{"compound": "(011) B2SO6 surface", "space_group": "P21/c", "method": "r²SCAN+rVV10", "ionization energy [eV]": 8.51}
{"compound": "vacancy-ordered double perovskite Rb2PtI6", "method": "r2SCAN meta-GGA", "bulk modulus [GPa]": 12}
{"compound": "(10-14) Sr2La2Mg2TaSbO12 surface", "space_group": "R3", "method": "r2SCAN meta-GGA", "remark": "may be polar", "surface energy [J/m2]": 1.45}
{"compound": "ordered In0.875Al0.125P", "space_group": "F-43m", "method": "derived from HSE06, and from the study of doping limits (r²SCAN+rVV10, against HSE06's band edges)", "span between the two doping limits [eV]": 2.46}